Calculated properties

slab model of the antipolar orthorhombic Pbca Hf0.5Zr0.5O2 (010) surface (free-standing, 6 cation layers), 5 H2O adsorbed on each side of the slab per 51 Å² cell, Hf and Zr on alternating planes, indexed to a 10.0 × 5.2 × 5.1 Å bulk cell
functional: r2SCAN+rVV10
remark: not checked against measurements; some molecules are loosely bound and turn easily; sensitive to the arrangement of H; the k-mesh can miss a band edge
ionisation energy (face with the higher vacuum level): 6.08 eV
ionisation energy (face with the lower vacuum level): 5.87 eV
electron affinity (face with the higher vacuum level): 1.59 eV
electron affinity (face with the lower vacuum level): 1.38 eV
theoretical band gap (counting any surface states): 4.5 eV

freestanding (100)-oriented ZrO2 thin film 6 cation layers thick, cut from the ferroelectric orthorhombic Pca2_1 phase, polar c axis, 1 O replaced with Cl (2 Cl per O) on each face of a 26 Å² surface cell
functional: HSE06 on r2SCAN+rVV10 geometries
remark: this method missed its lab check; the k-mesh can miss a band edge
ionisation energy (from the bulk band edge, mean of both faces): 9.27 eV

freestanding HfO2 membrane with (010) faces and 5 cation layers, derived from the centrosymmetric Pbcn polymorph, clean slab, indexed to a 4.9 × 5.7 × 5.2 Å bulk cell
functional: r2SCAN+rVV10
remark: the same calculation in HSE06 missed its lab check; the k-mesh can miss a band edge
ionisation energy (from the bulk band edge, mean of both faces): 7.83 eV